First-principles data

Within HSE06, maricite-type sodium iron phosphate is found to have a calculated direct band gap of 4.22 eV.
Within r2SCAN, Ca2Rh4SnSb3 (P-4m2) (remark: metallic, and in good metals electrons carry most of the heat) is found to have a bulk modulus divided by modulus of rigidity of 3.55, a longitudinal wave speed c_L of 4.44 km s⁻¹, a shear sound velocity of 2.01 km s⁻¹, a Debye-averaged speed of sound of 2.26 km s⁻¹, a characteristic Debye temperature Θ of 244 K and a glass limit of κ_lat of 0.62 W/m-K.
Within r²SCAN+rVV10, La7SnCl12 (R-3) is found to have a D(E_F) with spin-orbit interaction of 0.09 per eV per atom.
Within r2SCAN, Sc8PtCu2 (C2/m) (remark: metallic, and in good metals electrons carry most of the heat) is found to have a bulk modulus divided by modulus of rigidity of 2.12, a longitudinal wave speed c_L of 5.06 km s⁻¹, a shear sound velocity of 2.72 km s⁻¹, a Debye-averaged speed of sound of 3.04 km s⁻¹, a characteristic Debye temperature Θ of 331 K and a glass limit of κ_lat of 0.78 W/m-K.